DFT results

At the RPBE//rev-vdW-DF2 level, the reaction Ti(NH3)CpCl* → Ti(NH2)CpCl* + H* on N/Ti-terminated TiN(100) (remark: this method puts whole depositions too far uphill) shows a reaction energy relative to isolated adsorbed species, without coadsorbate interactions of -0.62 eV.
According to r²SCAN+rVV10//rev-vdW-DF2, the splitting of surface-bound Si₂H₆ into 2 surface-bound SiH₃ fragments on molybdenum(321) with a pre-existing fluorine coverage of 10.8 atoms per nm² (1.11 nm² cell) (remark: not checked against measurements; an adsorbate has partly split; an adsorbed state may be short-lived; it may split as it lands; the layer rearranges into a higher form than its reference, and a lower one may exist) has a reaction energy relative to isolated adsorbed species, without coadsorbate interactions of -0.40 eV.